Simulation summary

* InGaZnO4 (amorphous, low density, 5.53 g/cm³), Ga atom (neighbours O at 1.83, 1.85 and 1.93 Å; H at 1.55 Å; nearest metal Ga at 2.73 Å; 1.55 Å from the defect) at an O vacancy holding one H (charge +1; as H on metal; the missing O was bonded to 3 In and 1 Ga; nearest metals Ga at 1.9 Å, In at 2.5 Å, In at 2.5 Å, In at 2.6 Å and Ga at 3.3 Å): LAK ΔSCF on r²SCAN geometries (remark: not checked against measurements; a learned potential made the glass; without the cell's charged background, about 0.2 eV higher per unit of positive charge) EB(Ga 2p) − ⟨EB(Ga 2p, defect-free film)⟩ 0.33 eV